formula; system; method; remark; base-10 logarithm of the uptake rate on W(110) relative to InGaZnO4 at 150 °C; base-10 logarithm of the uptake rate on W(110) relative to InGaZnO4 at 250 °C; base-10 logarithm of the uptake rate on W(110) relative to InGaZnO4 at 350 °C
bare W(110) versus amorphous InGaZnO4 with 6.9 OH per nm²; initial uptake of tetrakis(dimethylamido)hafnium with no inhibitor, precursor at 10 Pa; transition-state theory on rev-vdW-DF2//r2SCAN+rVV10 (no better than guessing on published processes); "this method missed its lab check on sticking probabilities; first steps on ideal surfaces, not a film's selectivity; one patch of a glass that a learned potential made; the slab has a lower form; this approach missed its lab check on selectivity; uptake on InGaZnO4 may be too high; uptake on W(110) may be too high"; 0.0; 0.0; 0.0